r²SCAN predicts that SnF3 (Fm-3m) has a bulk modulus K of 55 GPa.

r2SCANh predicts that NaSbSe<sub>2</sub> (P-1) has a cell volume per atom of 26.7 Å3/atom.

r2SCAN+rVV10 predicts that AuTl<sub>2</sub>PSe<sub>4</sub> (P2<sub>1</sub>/m) has a theoretical smallest direct band-gap energy E<sub>g</sub>,dir of 0.97 eV.

r²SCAN predicts that PtFeMn<sub>4</sub> (Cmmm) has a cell volume per atom of 13.8 Å3/atom.